{"formula": "formation of [SbF(OH)2(H2O)] from [Sb(OH)3] and HF in aqueous solution", "xc": "DLPNO-CCSD(T)/CBS//B3LYP-D4 plus ωB97M-V/SMD solvation with no outer waters", "remark": "not checked against measurements, and ωB97M-V/SMD's mean absolute error on binding constants is 8.1 log units", "log10(Keq) at T = 25 °C": 3.6}
{"formula": "the aqueous equilibrium [Hf(C2O4)(OH)2(H2O)3] + C2H2O4 ⇌ [Hf(C2O4)2(H2O)4] + H2O", "case": "ligand, in any protonation state: oxalate", "xc": "PBE0-D3(BJ)/SMD//B3LYP-D4 with 12 explicit outer waters", "remark": "not checked against measurements, and ωB97M-V/SMD's mean absolute error on binding constants is 1.8 log units", "log10(Keq) at T = 25 °C": 11.0}
{"formula": "exchange equilibrium [SnCl3(OH)3]^2- + Cl^- + H^+ <=> [SnCl4(OH)2]^2- + H2O in aqueous medium", "xc": "r²SCAN-D4/SMD//B3LYP-D4 with no outer waters and a literature proton hydration energy", "remark": "not checked against measurements, and ωB97M-V/SMD's mean absolute error on binding constants is 8.1 log units", "log10(Keq) at T = 25 °C": 11.1}
{"formula": "the aqueous equilibrium [SiO(OH)3]⁻ + C2H4O3 ⇌ [Si(C2H2O3)(OH)3]⁻ + H2O", "case": "ligand, in any protonation state: glycolate", "xc": "ωB97M-V/SMD//B3LYP-D4 with 12 explicit outer waters", "remark": "not checked against measurements, and ωB97M-V/SMD's mean absolute error on binding constants is 1.8 log units", "log10(Keq) at T = 25 °C": 4.7, "standard molar Gibbs energy of reaction at 25 °C [kJ mol⁻¹]": -26.8}
{"formula": "the aqueous equilibrium [VO(OH)3] + C6H6O2 ⇌ [VO(C6H5O2)(OH)2] + H2O", "case": "ligand, in any protonation state: catecholate", "xc": "DLPNO-CCSD(T)/CBS//B3LYP-D4 plus ωB97M-V/SMD solvation with no outer waters", "remark": "not checked against measurements, and ωB97M-V/SMD's mean absolute error on binding constants is 8.1 log units; a large T1 diagnostic", "log10(Keq) at T = 25 °C": 0.1}
{"formula": "reaction [Zr(OH)4(H2O)2] + NO3⁻ + H⁺ ⇌ [Zr(NO3)(OH)3(H2O)2] + H2O in aqueous solution", "case": "ligand, in any protonation state: nitrate", "xc": "LC-ωPBE-D3(BJ)/SMD//B3LYP-D4 with no outer waters and a literature proton hydration energy", "remark": "not checked against measurements, and ωB97M-V/SMD's mean absolute error on binding constants is 8.1 log units", "log10(Keq) at T = 25 °C": 6.0}
{"formula": "equilibrium in water between reactants [Sb(OH)4]⁻ + H4SiO4 and products [Sb(H2SiO4)(OH)2(H2O)]⁻ + H2O", "case": "ligand, in any protonation state: silicate", "xc": "ωB97M-V/SMD//B3LYP-D4 with no outer waters", "remark": "not checked against measurements, and ωB97M-V/SMD's mean absolute error on binding constants is 8.1 log units", "log10(Keq) at T = 25 °C": 2.9, "standard molar Gibbs energy of reaction at 25 °C [kJ mol⁻¹]": -16.4}
{"formula": "reaction [WO2(C2H3O2)(OH)3]²⁻ + C2H4O2 ⇌ [WO2(C2H3O2)2(OH)2]²⁻ + H2O in aqueous solution", "case": "ligand, in any protonation state: acetate", "xc": "ωB97M-V/SMD//B3LYP-D4 with 12 explicit outer waters plus a DLPNO-CCSD(T) correction found without them", "remark": "not checked against measurements, and ωB97M-V/SMD's mean absolute error on binding constants is 1.8 log units", "log10(Keq) at T = 25 °C": 5.8}
{"formula": "the aqueous equilibrium [Ge(OH)5]⁻ + C2H4O2 ⇌ [Ge(C2H3O2)(OH)4]⁻ + H2O", "case": "ligand, in any protonation state: acetate", "xc": "LC-ωPBE-D3(BJ)/SMD//B3LYP-D4 with no outer waters", "remark": "not checked against measurements, and ωB97M-V/SMD's mean absolute error on binding constants is 8.1 log units", "log10(Keq) at T = 25 °C": 5.0}
{"formula": "[TaO(OH)3(H2O)2](aq) + C3H7NO3 ⇌ [Ta(C3H6NO3)(OH)4](aq) + 2 H2O", "case": "ligand, in any protonation state: L-serinate", "xc": "LC-ωPBE-D3(BJ)/SMD//B3LYP-D4 with no outer waters", "remark": "not checked against measurements, and ωB97M-V/SMD's mean absolute error on binding constants is 8.1 log units", "log10(Keq) at T = 25 °C": 8.9}
{"formula": "reaction [HfF4(OH)2]²⁻ + HF ⇌ [HfF5(OH)]²⁻ + H2O in aqueous solution", "xc": "ωB97M-V/SMD//B3LYP-D4 with 12 explicit outer waters plus a DLPNO-CCSD(T) correction found without them", "remark": "not checked against measurements, and ωB97M-V/SMD's mean absolute error on binding constants is 1.8 log units", "log10(Keq) at T = 25 °C": 7.6}
{"formula": "equilibrium in water between reactants [VO2(OH)2]⁻ + H2O2 and products [VO(O2)(OH)2]⁻ + H2O", "case": "ligand, in any protonation state: peroxide", "xc": "PBE0-D3(BJ)/SMD//B3LYP-D4 with 12 explicit outer waters", "remark": "not checked against measurements, and ωB97M-V/SMD's mean absolute error on binding constants is 1.8 log units", "log10(Keq) at T = 25 °C": 4.8}
{"formula": "equilibrium in water between reactants [B(OH)4]⁻ + H2O2 and products [B(HO2)(OH)3]⁻ + H2O", "case": "ligand, in any protonation state: peroxide", "xc": "PBE0-D3(BJ)/SMD//B3LYP-D4 with no outer waters", "remark": "not checked against measurements, and ωB97M-V/SMD's mean absolute error on binding constants is 8.1 log units", "log10(Keq) at T = 25 °C": 2.9}
{"formula": "[VO(OH)3](aq) + H4SiO4(aq) = [VO(H3SiO4)(OH)2](aq) + H2O", "case": "ligand, in any protonation state: silicate", "xc": "PBE0-D3(BJ)/SMD//B3LYP-D4 with no outer waters", "remark": "not checked against measurements, and ωB97M-V/SMD's mean absolute error on binding constants is 8.1 log units", "log10(Keq) at T = 25 °C": 0.1}
{"formula": "the aqueous equilibrium [PtCl4(OH)2]²⁻ + Cl⁻ + H⁺ ⇌ [PtCl5(OH)]²⁻ + H2O", "xc": "r²SCAN-D4/SMD//B3LYP-D4 with no outer waters and a literature proton hydration energy", "remark": "not checked against measurements, and ωB97M-V/SMD's mean absolute error on binding constants is 8.1 log units", "log10(Keq) at T = 25 °C": 13.0}
{"formula": "[Si(C2H4NO2)(OH)3](aq) + C2H5NO2(aq) = [Si(C2H4NO2)2(OH)2](aq) + H2O", "case": "ligand, in any protonation state: glycinate", "xc": "DLPNO-CCSD(T)/CBS//B3LYP-D4 plus ωB97M-V/SMD solvation with no outer waters", "remark": "not checked against measurements, and ωB97M-V/SMD's mean absolute error on binding constants is 8.1 log units", "log10(Keq) at T = 25 °C": 1.2}
{"formula": "equilibrium in water between reactants [B(HO2)(OH)3]⁻ + H2O2 and products [B(HO2)2(OH)2]⁻ + H2O", "case": "ligand, in any protonation state: peroxide", "xc": "ωB97M-V/SMD//B3LYP-D4 with 12 explicit outer waters", "remark": "not checked against measurements, and ωB97M-V/SMD's mean absolute error on binding constants is 1.8 log units", "log10(Keq) at T = 25 °C": 3.4, "standard molar Gibbs energy of reaction at 25 °C [kJ mol⁻¹]": -19.6}
{"formula": "reaction [Hf(OH)2(H2O)6]²⁺ + C6H6O2 ⇌ [Hf(C6H5O2)(OH)(H2O)5]²⁺ + 2 H2O in aqueous solution", "case": "ligand, in any protonation state: catecholate", "xc": "r²SCAN-D4/SMD//B3LYP-D4 with 12 explicit outer waters", "remark": "not checked against measurements, and ωB97M-V/SMD's mean absolute error on binding constants is 1.8 log units", "log10(Keq) at T = 25 °C": 3.2}
{"formula": "[NbO(OH)3(H2O)2](aq) + C3H4O4 ⇌ [NbO(C3H2O4)(OH)(H2O)2](aq) + 2 H2O", "case": "ligand, in any protonation state: malonate", "xc": "LC-ωPBE-D3(BJ)/SMD//B3LYP-D4 with no outer waters", "remark": "not checked against measurements, and ωB97M-V/SMD's mean absolute error on binding constants is 8.1 log units", "log10(Keq) at T = 25 °C": 5.0}
{"formula": "the aqueous equilibrium [Hf(OH)6]²⁻ + C2H5NO2 ⇌ [Hf(C2H4NO2)(OH)5]²⁻ + H2O", "case": "ligand, in any protonation state: glycinate", "xc": "PBE0-D3(BJ)/SMD//B3LYP-D4 with 12 explicit outer waters", "remark": "not checked against measurements, and ωB97M-V/SMD's mean absolute error on binding constants is 1.8 log units; a structure keeps a stray imaginary mode", "log10(Keq) at T = 25 °C": 3.3}
{"formula": "formation of [Ge(H2PO4)(OH)3(H2O)] from [Ge(OH)4] and H3PO4 in aqueous solution", "case": "ligand, in any protonation state: phosphate", "xc": "r²SCAN-D4/SMD//B3LYP-D4 with 12 explicit outer waters", "remark": "not checked against measurements, and ωB97M-V/SMD's mean absolute error on binding constants is 1.8 log units", "log10(Keq) at T = 25 °C": -2.2}
{"formula": "[Zr(OH)4(H2O)2](aq) + C2H4O3(aq) = [Zr(C2H2O3)(OH)2(H2O)3](aq) + H2O", "case": "ligand, in any protonation state: glycolate", "xc": "r²SCAN-D4/SMD//B3LYP-D4 with no outer waters", "remark": "not checked against measurements, and ωB97M-V/SMD's mean absolute error on binding constants is 8.1 log units", "log10(Keq) at T = 25 °C": 6.1}
{"formula": "complexation equilibrium [Ge(OH)4] + H⁺ + Cl⁻ ⇌ [GeCl(OH)3] + H2O in aqueous medium", "xc": "LC-ωPBE-D3(BJ)/SMD//B3LYP-D4 with no outer waters and a literature proton hydration energy", "remark": "not checked against measurements, and ωB97M-V/SMD's mean absolute error on binding constants is 8.1 log units", "log10(Keq) at T = 25 °C": 6.1}
{"formula": "[GeF2(OH)2(H2O)2](aq) + HF(aq) = [GeF3(OH)(H2O)2](aq) + H2O", "xc": "DLPNO-CCSD(T)/CBS//B3LYP-D4 plus ωB97M-V/SMD solvation with no outer waters", "remark": "not checked against measurements, and ωB97M-V/SMD's mean absolute error on binding constants is 8.1 log units", "log10(Keq) at T = 25 °C": 6.0}